{"formula": "trigonal ordered In0.5Al0.5N", "sg": "P3m1", "xc": "HSE06", "calculated direct gap Eg,dir [eV]": 2.095, "measured": "In0.5Al0.5N (alloy, wurtzite, P63mc): optical gap = 2.56 eV (film, sputtered on sapphire, degenerate n-type 10^20-10^21 cm-3, Burstein-Moss shifted)"}